Q: What does r2SCAN+rVV10 give for Sc2Ge3Br12 (P-31m)?
A: The shear elastic modulus is 10 GPa and the elastic modulus is 24 GPa.

Q: What does DFT (r2SCAN) give for Hg$_3$Zn$_3$Se$_4$S$_2$ (Fdd2)?
A: The ε$_∞$ (r2SCAN) is 8.23.

Q: What does DFT (r2SCAN) give for FePd3In (Cmmm)?
A: The cell volume per atom is 15.5 Å^3/atom.

Task: estimate the DFT (r2SCAN) result for LiAlGe2N4 (Pc).
Answer: shear elastic modulus 106 GPa and elastic modulus 262 GPa

Q: What does DFT (r2SCAN) give for Ba$_3$Ag$_2$Sc$_2$O$_5$Te$_2$ (I4/mmm)?
A: The net magnetization is 0.00 Bohr magnetons per atom.

Task: estimate the DFT (r2SCAN) result for the LiZn$_6$RuMo$_{16}$O$_{56}$ (010) surface (P1).
Answer: surface energy 0.16 J/m^2

Task: estimate the r2SCAN+U+rVV10 result for TlCu(SO4)(OH) (P21/m).
Answer: calculated smallest direct gap 2.41 eV

Q: What does r2SCAN+rVV10 give for rocksalt BaO (Fm-3m)?
A: The cell volume per atom is 21.0 Å^3/atom.